Relaxed structures from a DFT study of interstitial B at the coincidence interface of B20 CoSi(001) with N-terminated TiN(111)

They can include metastable forms and reference structures, such as a clean host or a free molecule. Learned potentials proposed many of the starting structures, and made any amorphous part.

A periodic cell (BCo72N60Si72Ti45, net moment 6.5 μB), relaxed in r2SCAN with the first 54 atoms held:
250
Lattice="8.7644 0 0 -4.3822 13.1466 0 0.7467 -0.1852 22.2947" pbc="T T T"
Ti 0.09 1.75 17.892
Ti 5.977 6.956 17.897
Ti 0.124 12.297 17.925
Ti 6.015 1.684 18.019
Ti 1.597 4.384 18.033
Ti 4.493 4.379 17.973
Ti 3.064 6.923 18.027
Ti 3.074 1.722 18.06
Ti 7.395 4.309 18.058
Ti 0.034 7.047 18.051
Ti 1.582 9.596 18.06
Ti 4.477 9.56 18.067
Ti -1.312 9.662 18.142
Ti -2.784 12.291 18.069
Ti 3.059 12.15 18.187
N 5.948 5.239 18.941
N 3.077 0.031 19.008
N 5.958 -0.015 18.958
N 1.532 2.603 18.969
N 4.574 2.638 19.04
N 7.462 2.602 19.043
N 3.011 5.203 19.038
N 0.084 5.272 19.012
N 8.906 0.105 19.114
N 4.559 7.703 19.064
N -1.406 7.953 19.092
N 0.186 10.664 19.104
N 1.567 7.877 19.211
N 3.033 10.432 19.178
N -2.846 10.471 19.238
Co 2.188 0.262 20.638
Si 5.327 7.133 20.629
Co -2.133 9.058 20.647
Co 2.132 9.245 20.639
Co 6.234 0.248 20.744
Si 5.294 2.733 20.652
Si 1.304 2.799 20.677
Si 0.887 11.247 20.675
Si -0.209 4.94 20.756
Co 2.172 4.979 20.778
Co 6.237 5.01 20.767
Si 1.281 7.085 20.806
Si -3.098 11.272 20.809
Si 8.546 0.301 20.894
Co 7.627 2.656 21.034
Co 3.392 11.308 21.538
Si 4.17 0.264 21.617
Si -0.113 9.065 21.648
Si 4.188 4.735 21.657
Co -0.956 6.961 21.7
Si 4.215 9.076 21.666
Co 3.294 2.582 21.787
Co 3.347 6.999 21.851
Co -1.056 11.274 21.852
Co 0.266 1.782 0.308
Co 4.816 1.886 0.505
Si 5.761 4.082 0.524
Si 1.22 4.108 0.628
Co 0.402 6.207 0.629
Co 0.444 10.621 0.635
Co 4.791 10.564 0.636
Si 1.312 12.836 0.612
Si -3.149 12.879 0.636
Co 4.81 6.243 0.68
Si 5.694 8.45 0.659
Si 1.282 8.51 0.706
Si 7.007 1.885 1.283
Si 2.671 1.854 1.482
Co 3.585 4.012 1.545
Si -1.695 6.221 1.453
Si 2.648 10.698 1.477
Co 3.53 12.802 1.536
Co -0.855 3.975 1.551
Si 2.676 6.251 1.552
Co -0.827 8.391 1.569
Co 3.567 8.425 1.591
Si -1.69 10.637 1.568
Co -0.832 12.803 1.557
Co 1.322 0.576 2.789
Co 5.731 0.579 2.769
Si 0.459 2.675 2.809
Si 4.878 2.678 2.8
Co 1.338 4.918 2.796
Co 5.74 4.914 2.76
Co 5.721 9.335 2.818
Co 1.348 9.351 2.828
Si 0.49 7.079 2.859
Si 4.877 7.079 2.862
Si 0.484 11.495 2.865
Si 4.851 11.49 2.861
Si 7.85 0.533 3.645
Si -0.887 4.885 3.65
Si 3.487 0.517 3.674
Co 2.608 2.735 3.686
Co 6.985 2.748 3.683
Si 3.494 4.876 3.665
Co -1.756 7.134 3.698
Co 2.624 7.138 3.72
Si -0.883 9.29 3.69
Si 3.479 9.309 3.692
Co -1.764 11.529 3.738
Co 2.617 11.54 3.719
Co 0.423 1.836 4.973
Co 4.816 1.833 4.973
Si 1.303 4.067 5.01
Si 5.674 4.052 5.009
Co 0.449 6.222 4.974
Co 4.82 6.21 4.962
Si 1.311 8.484 5.033
Si 5.696 8.479 5.019
Co 0.431 10.634 5.001
Co 4.798 10.632 5.005
Si -3.091 12.85 5.04
Si 1.289 12.843 5.055
Si 2.682 1.873 5.843
Si 7.043 1.876 5.844
Si -1.686 6.271 5.791
Si 2.692 6.271 5.834
Co -0.849 4.02 5.866
Co 3.542 4.004 5.881
Co -0.816 8.444 5.887
Co 3.537 8.441 5.896
Si -1.672 10.684 5.883
Si 2.654 10.691 5.877
Co -0.834 12.795 5.935
Co 3.514 12.792 5.922
Si 0.505 2.724 7.148
Co 5.764 4.936 7.107
Co 1.386 4.956 7.138
Si 4.882 7.109 7.122
Co 1.357 9.387 7.141
Co 5.777 9.375 7.111
Co 1.373 0.569 7.162
Co 5.73 0.566 7.172
Si 0.545 7.15 7.203
Si 4.869 11.515 7.215
Si 4.852 2.67 7.261
Si 0.452 11.481 7.408
Co -1.722 7.127 7.927
Si -0.847 4.897 7.979
Si 3.517 4.852 8.029
Si 3.526 0.52 8.115
Si 7.804 0.473 8.088
Co 2.647 2.738 8.091
Co 6.985 2.794 8.102
Co 2.648 7.112 8.065
Si -0.784 9.283 8.133
Si 3.414 9.252 8.062
Co -1.737 11.472 8.18
Co 2.448 11.568 8.449
Co 0.392 1.901 9.17
Co 4.944 6.196 9.172
Si 5.686 8.551 9.21
Co 4.745 10.606 9.21
Co 0.51 6.211 9.27
Si 1.338 4.102 9.382
Si 5.757 4.149 9.401
Si -3.123 12.903 9.39
Co 4.861 1.846 9.532
B -1.585 6.131 9.591
Co 0.309 10.457 9.952
Co -1.087 8.069 10.143
Si 7.147 1.901 10.241
Si 2.792 6.064 10.228
Co 3.687 8.171 10.16
Si 1.247 12.854 10.171
Si 1.288 8.18 10.309
Co -1.076 12.89 10.275
Si 2.346 1.903 10.351
Co 3.621 3.917 10.353
Co -0.795 4.257 10.419
Si 2.773 10.301 10.351
Si -2.036 10.496 10.386
Co 3.659 12.915 10.374
Si 5.881 6.947 11.148
N 7.372 2.649 11.829
N 1.63 2.461 11.918
N 4.486 2.691 11.863
N 3.027 5.285 11.855
N 1.585 13.01 11.949
N 8.91 -0.079 12.043
N 0.079 5.182 12.015
N -1.475 7.802 12.03
N 4.555 7.827 11.985
N -2.734 10.461 12.012
N 0.155 10.482 12.038
N 3.041 -0.015 12.081
N 5.929 5.434 12.068
N 1.522 7.845 12.053
N 3.007 10.498 12.058
Ti 4.516 0.959 12.88
Ti 0.155 3.463 12.914
Ti 7.446 0.821 12.959
Ti 3.033 3.499 12.975
Ti 5.917 3.573 12.982
Ti 1.516 6.079 13.027
Ti 3.072 8.713 13.004
Ti 0.047 8.78 12.971
Ti -1.292 11.433 12.997
Ti 4.528 11.396 13.028
Ti 1.581 0.82 13.1
Ti 1.553 11.353 13.135
Ti -1.291 6.062 13.155
Ti 4.43 6.1 13.214
Ti 5.952 8.801 13.219
N 5.954 1.738 14.227
N 0.101 1.721 14.278
N 3.064 1.74 14.278
N 1.564 4.326 14.267
N 7.42 4.332 14.273
N 4.476 4.353 14.285
N 0.113 6.992 14.341
N 2.995 7.012 14.329
N 1.565 9.595 14.339
N 4.475 9.629 14.337
N -2.799 12.223 14.336
N 0.124 12.245 14.338
N 3.05 12.247 14.309
N 5.952 7.014 14.384
N -1.328 9.628 14.357
Ti 7.413 2.634 15.437
Ti 3.05 -0.015 15.511
Ti 5.983 0.006 15.494
Ti 1.575 2.596 15.489
Ti 4.498 2.629 15.466
Ti 0.107 5.199 15.547
Ti 3.016 5.227 15.502
Ti 5.95 5.257 15.515
Ti 1.575 7.869 15.543
Ti 8.863 -0.058 15.563
Ti -1.34 7.884 15.559
Ti 4.465 7.883 15.571
Ti -2.804 10.498 15.584
Ti 0.09 10.478 15.559
Ti 3.063 10.49 15.573
N 1.594 0.855 16.733
N 4.507 0.899 16.707
N 7.421 0.861 16.696
N 0.106 3.485 16.695
N 3.026 3.475 16.716
N 5.968 3.48 16.686
N -1.322 6.114 16.725
N 4.47 6.096 16.726
N 1.607 11.382 16.746
N 1.553 6.122 16.753
N 3.022 8.727 16.811
N 0.107 8.775 16.799
N 5.963 8.774 16.78
N -1.351 11.389 16.773
N 4.492 11.368 16.827

A slab (BCo72N60Si72Ti45, net moment 2 μB), relaxed in r2SCAN with the first 54 atoms held:
250
Lattice="8.7644 0 0 -4.3822 13.1466 0 0 0 33.54" pbc="T T F"
Ti 0.09 1.75 12.358
Ti 4.493 4.379 12.439
Ti 5.977 6.956 12.363
Ti 0.124 12.297 12.391
Ti 3.074 1.722 12.526
Ti 6.015 1.684 12.485
Ti -1.369 4.309 12.524
Ti 1.597 4.384 12.499
Ti 3.064 6.923 12.493
Ti 0.034 7.047 12.517
Ti 1.582 9.596 12.526
Ti 4.477 9.56 12.533
Ti -2.784 12.291 12.535
Ti -1.312 9.662 12.608
Ti 3.059 12.15 12.653
N 1.532 2.603 13.435
N 5.948 5.239 13.408
N 1.576 13.132 13.424
N 3.077 0.031 13.474
N 4.574 2.638 13.506
N 7.462 2.602 13.509
N 3.011 5.203 13.504
N 0.084 5.272 13.478
N 4.559 7.703 13.53
N 0.142 0.105 13.58
N -1.406 7.953 13.558
N 3.033 10.432 13.644
N 0.186 10.664 13.57
N 1.567 7.877 13.677
N -2.846 10.471 13.704
Co 2.188 0.262 15.104
Si 5.294 2.733 15.118
Si 1.304 2.799 15.143
Si 5.327 7.133 15.095
Co -2.133 9.058 15.113
Co 2.132 9.245 15.105
Si 0.887 11.247 15.142
Co 6.234 0.248 15.21
Si -0.209 4.94 15.222
Co 2.172 4.979 15.244
Co 6.237 5.01 15.233
Si 1.281 7.085 15.272
Si -3.098 11.272 15.275
Si 8.546 0.301 15.36
Co 7.627 2.656 15.5
Co 3.392 11.308 16.004
Si 4.17 0.264 16.083
Si 4.188 4.735 16.123
Si -0.113 9.065 16.114
Si 4.215 9.076 16.132
Co -0.956 6.961 16.166
Co 3.294 2.582 16.253
Co 3.347 6.999 16.317
Co -1.056 11.274 16.318
B 4.499 9.698 6.17
N 4.5 8.221 6.436
N 4.502 2.635 6.505
N 1.593 2.664 6.497
N 7.413 2.664 6.493
N 0.123 5.294 6.504
N 3.065 5.331 6.485
N 5.939 5.333 6.476
N -3.004 10.418 6.478
N 3.239 10.416 6.485
N 0.122 10.541 6.506
N -1.352 13.123 6.506
N 1.593 13.122 6.505
N 0.121 0.025 6.563
N -1.347 7.923 6.576
N 1.591 7.918 6.583
Ti 4.504 6.287 7.163
Ti 4.503 0.903 7.276
Ti 1.597 0.973 7.293
Ti 7.409 0.976 7.291
Ti 0.123 3.573 7.272
Ti 3.059 3.589 7.265
Ti 5.945 3.589 7.255
Ti -1.331 6.176 7.308
Ti 1.572 6.173 7.325
Ti 0.121 8.822 7.338
Ti -1.369 11.42 7.255
Ti 1.611 11.427 7.26
Ti 4.503 11.608 7.524
Ti -2.689 8.737 7.569
Ti 2.925 8.737 7.574
N 3.039 1.73 8.786
N 5.967 1.728 8.781
N 0.119 1.751 8.797
N -1.348 4.384 8.77
N 1.587 4.383 8.78
N 4.5 4.378 8.768
N 0.121 7.002 8.839
N 3.052 7.026 8.79
N 5.948 7.028 8.774
N 1.575 9.64 8.829
N -1.334 9.651 8.813
N -2.796 12.237 8.815
N 0.122 12.232 8.762
N 3.037 12.227 8.808
N 4.504 9.63 8.946
Ti 1.581 2.63 9.924
Ti 4.505 2.634 9.933
Ti 7.416 2.662 9.895
Ti 3.045 5.282 9.921
Ti 5.956 5.312 9.907
Ti -1.356 13.131 9.926
Ti 1.608 13.124 9.938
Ti 0.117 5.281 9.978
Ti -1.307 7.901 10.014
Ti 4.484 7.901 10.034
Ti 0.12 10.495 9.975
Ti -4.267 13.144 10.021
Ti 1.565 7.87 10.057
Ti -2.814 10.488 10.069
Ti 3.062 10.492 10.069
N 0.107 3.504 11.136
N 5.965 3.49 11.13
N 1.601 0.869 11.187
N 4.503 0.897 11.153
N 7.419 0.874 11.155
N 3.041 3.491 11.158
N -1.329 6.127 11.168
N 1.562 6.122 11.209
N 4.488 6.1 11.164
N -2.789 8.778 11.244
N -1.348 11.402 11.214
N 1.606 11.392 11.21
N 3.03 8.725 11.277
N 0.111 8.788 11.264
N 4.5 11.376 11.287
Co 1.008 1.595 17.077
Co 5.558 1.697 17.28
Si 6.506 3.892 17.302
Si 1.959 3.914 17.407
Co 1.143 6.014 17.409
Si -2.33 8.255 17.445
Co -3.236 10.381 17.393
Co 1.185 10.422 17.412
Si 2.045 12.642 17.381
Si -2.401 12.691 17.404
Co 5.55 6.05 17.459
Si 2.024 8.309 17.488
Si 7.748 1.696 18.06
Si -0.957 6.026 18.232
Si 3.408 1.667 18.255
Co 4.329 3.821 18.327
Si 3.412 6.059 18.331
Si -0.956 10.438 18.341
Si 3.385 10.484 18.254
Co -0.092 12.607 18.332
Co 4.275 12.584 18.307
Co -0.116 3.782 18.35
Co -0.088 8.191 18.352
Co 4.299 8.22 18.368
Co 6.48 0.381 19.541
Co 2.06 0.377 19.566
Si 1.199 2.48 19.608
Si 5.617 2.483 19.591
Co 2.075 4.725 19.585
Co 6.479 4.724 19.555
Co -2.299 9.124 19.611
Co 2.081 9.141 19.622
Si -3.173 11.277 19.646
Si 1.219 11.288 19.648
Si 1.216 6.874 19.664
Si 5.61 6.881 19.668
Si 8.596 0.329 20.43
Si 4.223 0.323 20.45
Co 3.343 2.546 20.479
Co 7.721 2.56 20.487
Si -0.153 4.688 20.462
Si 4.228 4.682 20.464
Co -1.026 6.92 20.52
Co 3.353 6.929 20.528
Si -0.158 9.072 20.487
Si 4.22 9.088 20.483
Co -1.028 11.325 20.523
Co 3.353 11.329 20.509
Co 1.157 1.634 21.776
Co 5.55 1.633 21.764
Si 2.032 3.865 21.832
Si 6.42 3.866 21.84
Co 1.162 6.009 21.799
Co 5.546 6.003 21.789
Si -2.345 8.256 21.848
Co -3.222 10.404 21.793
Co 1.159 10.408 21.793
Si -2.354 12.646 21.831
Si 2.038 12.651 21.826
Si 2.035 8.258 21.85
Si 3.406 1.684 22.636
Si 7.787 1.683 22.639
Co -0.108 3.823 22.705
Co 4.274 3.822 22.699
Si -0.975 6.061 22.656
Si 3.408 6.061 22.657
Co -0.107 8.21 22.715
Co 4.275 8.21 22.712
Si -0.979 10.453 22.658
Si 3.404 10.455 22.653
Co -0.106 12.598 22.698
Co 4.274 12.599 22.698
Co 2.094 0.375 23.975
Co 6.476 0.374 23.977
Si 1.203 2.509 24.047
Si 5.585 2.508 24.044
Co 2.094 4.75 23.98
Co 6.476 4.752 23.982
Co -2.288 9.138 23.987
Co 2.093 9.141 23.985
Si 1.205 6.892 24.056
Si 5.587 6.892 24.055
Si -3.18 11.28 24.051
Si 1.203 11.282 24.052
Si 4.219 0.31 24.861
Si 8.6 0.31 24.861
Co 3.338 2.535 24.869
Co 7.719 2.536 24.871
Si -0.162 4.688 24.866
Si 4.221 4.687 24.864
Co -1.044 6.916 24.878
Co 3.339 6.917 24.878
Si -0.163 9.074 24.871
Si 4.219 9.074 24.869
Co -1.045 11.304 24.875
Co 3.338 11.303 24.875
Co 1.198 1.604 26.149
Co 5.58 1.604 26.148
Co 1.198 5.984 26.155
Co 5.58 5.984 26.155
Co -3.185 10.371 26.154
Co 1.197 10.371 26.154
Si 2.07 3.837 26.414
Si 6.452 3.838 26.415
Si -2.314 8.223 26.417
Si 2.068 8.223 26.418
Si -2.313 12.606 26.416
Si 2.069 12.607 26.414
Si 3.438 1.607 27.033
Si 7.82 1.607 27.034
Co -0.124 3.778 26.99
Co 4.258 3.778 26.989
Si -0.944 5.986 27.039
Si 3.438 5.986 27.038
Co -0.126 8.162 26.993
Co 4.256 8.162 26.992
Si -0.945 10.373 27.038
Si 3.437 10.372 27.038
Co -0.125 12.547 26.988
Co 4.257 12.546 26.989

A slab (BCo72N60Si72Ti45, net moment 3.2 μB), relaxed in r2SCAN with the first 54 atoms held:
250
Lattice="8.7644 0 0 -4.3822 13.1466 0 0 0 33.54" pbc="T T F"
Ti 0.09 1.75 12.358
Ti 4.493 4.379 12.439
Ti 5.977 6.956 12.363
Ti 0.124 12.297 12.391
Ti 3.074 1.722 12.526
Ti 6.015 1.684 12.485
Ti -1.369 4.309 12.524
Ti 1.597 4.384 12.499
Ti 3.064 6.923 12.493
Ti 0.034 7.047 12.517
Ti 1.582 9.596 12.526
Ti 4.477 9.56 12.533
Ti -2.784 12.291 12.535
Ti -1.312 9.662 12.608
Ti 3.059 12.15 12.653
N 1.532 2.603 13.435
N 5.948 5.239 13.408
N 1.576 13.132 13.424
N 3.077 0.031 13.474
N 4.574 2.638 13.506
N 7.462 2.602 13.509
N 3.011 5.203 13.504
N 0.084 5.272 13.478
N 4.559 7.703 13.53
N 0.142 0.105 13.58
N -1.406 7.953 13.558
N 3.033 10.432 13.644
N 0.186 10.664 13.57
N 1.567 7.877 13.677
N -2.846 10.471 13.704
Co 2.188 0.262 15.104
Si 5.294 2.733 15.118
Si 1.304 2.799 15.143
Si 5.327 7.133 15.095
Co -2.133 9.058 15.113
Co 2.132 9.245 15.105
Si 0.887 11.247 15.142
Co 6.234 0.248 15.21
Si -0.209 4.94 15.222
Co 2.172 4.979 15.244
Co 6.237 5.01 15.233
Si 1.281 7.085 15.272
Si -3.098 11.272 15.275
Si 8.546 0.301 15.36
Co 7.627 2.656 15.5
Co 3.392 11.308 16.004
Si 4.17 0.264 16.083
Si 4.188 4.735 16.123
Si -0.113 9.065 16.114
Si 4.215 9.076 16.132
Co -0.956 6.961 16.166
Co 3.294 2.582 16.253
Co 3.347 6.999 16.317
Co -1.056 11.274 16.318
N 0.122 0.021 6.531
N 3.042 0.026 6.529
N 5.965 0.025 6.524
N 1.582 2.661 6.505
N 4.502 2.662 6.503
N 7.426 2.661 6.5
N 0.123 5.304 6.514
N 3.039 5.304 6.512
N 5.963 5.306 6.503
N -1.339 7.935 6.531
N 1.583 7.93 6.54
N 4.499 7.934 6.536
N -2.802 10.55 6.549
N 0.122 10.549 6.544
N 3.043 10.546 6.552
Ti 1.579 0.946 7.276
Ti 4.505 0.944 7.272
Ti 7.427 0.946 7.271
Ti 0.122 3.582 7.26
Ti 3.042 3.583 7.263
Ti 5.963 3.582 7.252
Ti -1.34 6.212 7.279
Ti 1.581 6.21 7.294
Ti 4.503 6.208 7.279
Ti -2.804 8.829 7.312
Ti 0.123 8.83 7.309
Ti 3.042 8.832 7.323
Ti -1.34 11.456 7.306
Ti 1.583 11.459 7.309
Ti 4.502 11.454 7.323
N 0.121 1.745 8.816
N 3.042 1.745 8.82
N 5.964 1.741 8.814
N -1.342 4.372 8.8
N 1.583 4.371 8.813
N 4.5 4.38 8.802
N 0.119 7.015 8.837
N 3.034 7.011 8.837
N 5.969 7.016 8.82
N 0.123 12.251 8.842
N 3.047 12.251 8.844
N -1.337 9.64 8.859
N 1.577 9.633 8.869
N 4.504 9.639 8.858
N -2.802 12.255 8.854
Ti 3.028 0 9.935
Ti 1.578 2.637 9.912
Ti 4.504 2.636 9.935
Ti 7.42 2.665 9.882
Ti 3.038 5.276 9.928
Ti 5.96 5.293 9.919
Ti 1.61 13.14 9.945
Ti 0.119 5.291 9.973
Ti -1.337 7.916 9.954
Ti 1.584 7.895 10.007
Ti 4.485 7.901 9.986
Ti -2.807 10.496 10.02
Ti 0.127 10.52 9.97
Ti 3.053 10.496 10.022
Ti -4.267 13.119 9.984
N 0.106 3.503 11.142
N 5.969 3.494 11.139
N 1.592 0.863 11.187
N 4.505 0.898 11.166
N 7.428 0.865 11.156
N 3.038 3.496 11.169
N -1.325 6.144 11.161
N 1.559 6.131 11.203
N 4.488 6.108 11.163
N -2.799 8.778 11.224
N 0.11 8.78 11.246
N -1.351 11.396 11.216
N 1.608 11.383 11.21
N 3.036 8.729 11.258
N 4.5 11.371 11.272
Co 1.008 1.594 17.076
Co 5.559 1.697 17.281
Si 6.507 3.89 17.305
Si 1.959 3.912 17.411
Co 1.144 6.012 17.409
Si -2.329 8.253 17.444
Co -3.234 10.38 17.393
Co 1.187 10.423 17.41
Si 2.047 12.643 17.382
Si -2.399 12.693 17.406
Co 5.551 6.047 17.46
Si 2.024 8.308 17.487
Si 7.75 1.696 18.061
Si -0.956 6.022 18.232
Si 3.409 1.668 18.258
Co 4.33 3.819 18.329
Si 3.412 6.054 18.331
Si -0.954 10.438 18.339
Si 3.386 10.486 18.252
Co -0.091 12.609 18.333
Co 4.275 12.587 18.308
Co -0.115 3.778 18.355
Co -0.087 8.189 18.35
Co 4.3 8.218 18.366
Co 6.482 0.384 19.544
Co 2.061 0.379 19.569
Si 1.199 2.48 19.619
Si 5.619 2.483 19.598
Co 2.076 4.721 19.591
Co 6.48 4.72 19.56
Co -2.298 9.124 19.607
Co 2.083 9.14 19.617
Si -3.171 11.28 19.643
Si 1.222 11.29 19.645
Si 1.217 6.87 19.662
Si 5.611 6.879 19.664
Si 8.598 0.332 20.435
Si 4.227 0.326 20.454
Co 3.346 2.542 20.487
Co 7.725 2.558 20.5
Si -0.151 4.682 20.467
Si 4.227 4.677 20.469
Co -1.023 6.915 20.515
Co 3.353 6.924 20.525
Si -0.154 9.072 20.48
Si 4.221 9.088 20.476
Co -1.025 11.329 20.517
Co 3.354 11.332 20.505
Co 1.156 1.632 21.794
Co 5.555 1.634 21.777
Si 2.032 3.857 21.843
Si 6.416 3.86 21.843
Co 1.167 6.003 21.799
Co 5.549 6.003 21.783
Si -2.343 8.259 21.832
Si 2.034 8.256 21.84
Co -3.219 10.407 21.783
Co 1.164 10.409 21.786
Si -2.351 12.647 21.831
Si 2.043 12.654 21.83
Si 3.409 1.684 22.647
Si -0.966 6.061 22.648
Si -0.972 10.452 22.644
Si 3.406 10.452 22.642
Si 7.788 1.683 22.67
Co -0.108 3.81 22.725
Co 4.275 3.818 22.715
Si 3.406 6.055 22.656
Co -0.104 8.206 22.703
Co 4.269 8.211 22.694
Co -0.099 12.599 22.699
Co 4.275 12.597 22.701
Co 2.102 0.369 23.978
Co 6.485 0.368 23.998
Co 2.096 4.738 23.993
Co 6.472 4.773 23.972
Si 5.595 6.92 24.011
Co -2.278 9.137 23.969
Co 2.098 9.132 23.976
Si -3.17 11.277 24.037
Si 1.212 11.276 24.043
Si 1.208 2.501 24.074
Si 5.585 2.493 24.072
Si 1.206 6.885 24.058
Si 4.225 0.301 24.863
Si 8.613 0.295 24.868
Co 3.357 2.531 24.894
Si -0.131 4.68 24.858
Si 4.205 4.686 24.88
Co -1.024 6.929 24.869
Co 3.328 6.917 24.881
Si -0.158 9.076 24.852
Si 4.223 9.062 24.853
Co -1.032 11.299 24.857
Co 3.347 11.291 24.863
Co 7.707 2.519 24.965
Co 5.528 6.111 26.115
Co -3.181 10.358 26.126
Co 1.202 10.356 26.141
Co 1.223 1.584 26.168
Co 5.606 1.554 26.237
Si 6.481 4.199 26.197
Co 1.194 5.949 26.181
Si 2.075 8.218 26.42
Si -2.296 8.26 26.417
Si 2.099 12.53 26.447
Si -2.281 12.571 26.412
Si 2.093 3.806 26.499
Si 3.42 1.577 27.046
Co 4.377 3.738 27.028
Co -0.107 8.202 26.991
Co 4.255 8.171 26.993
Si 3.434 10.337 27.028
Si -0.946 10.381 27.029
Co 4.305 12.447 26.987
Co -0.109 12.527 26.99
Co -0.218 3.791 27.06
Si 3.428 5.993 27.052
Si -0.94 6.101 27.081
Si 7.992 1.388 27.208
B 6.669 2.749 27.421
